DFT results

We ran PET-OMAD-S (machine-learned potential) on hcp gold and found that its isotropic shear modulus μ (Hill approximation) is 26.12 GPa, its aggregate Young's modulus Y (VRH) is 74.34 GPa, its E − E_fcc is 5.08 meV atom⁻¹, its ν_VRH is 0.423, its polycrystalline longitudinal elastic wave velocity v_l is 3.189 km/s and its speed of sound (shear waves, polycrystal) is 1.164 km/s. As measured, Au (Fm-3m) has a shear modulus of 27.8 GPa (298 K), a Poisson's ratio of 0.43, a longitudinal speed of sound of 3.24 km/s (approximate) and a transverse speed of sound of 1200 m/s, or 1.2 km/s (293 K, hard-drawn). As measured, Au (fcc, Fm-3m) has a Young's modulus of 79 GPa.